crystal & space group & system & method & remark & distance from Mn to C (the 4 nearest C) [Å] & stretching force constant between Mn and C (the 4 nearest C) [eV/Å²] \\
\hline
carbon (C) & Fd$\bar{3}$m & Mn at a substitutional site, charge state -1 & HSE06 hybrid DFT & from a small supercell, whose images affect the defect strongly & 1.74 & 29.3 \\